Calculations on cubic SrRuO3 (space group Pm-3m) with DFT-PBEsol yield a density of states within about 0.2 eV of the Fermi level of 0.596 states/eV per atom, a spin polarisation near the Fermi level of 9.69 % and a largest spin moment on one atom of 0.982 μB. When SrRuO3 (perovskite, Pnma) is measured, the ordered moment is 1.4 μB (for Ru, neutron diffraction).